| crystal | space group | case | theory | remark | surface energy [J/m2] |
|---|---|---|---|---|---|
| lead(IV) sulfide(01-11) surface | No. 164 | - | r2SCAN+rVV10 | - | 0.25 |
| ordered Zr₁.₅Ti₀.₅PbN(0001) surface | No. 156 | - | r²SCAN | - | 1.38 |
| Ca2In | Pnma | (010) surface | r²SCAN | - | 0.71 |
| CsNa3P4O12·4H2O | Imm2 | (101) surface | r2SCAN+rVV10 | - | 0.40 |
| PbTi2O6 | C2/m | (20-1) surface | r²SCAN | - | 0.94 |
| K2MnO3 | Cmcm | (311) surface | r2SCAN+U | - | 0.56 |
| ordered Cs₀.₇₅Na₀.₂₅Pb(041) surface | No. 63 | - | r²SCAN | may be polar | 0.20 |
| manganese telluride(100) surface | No. 216 | - | r²SCAN | may be polar | 1.40 |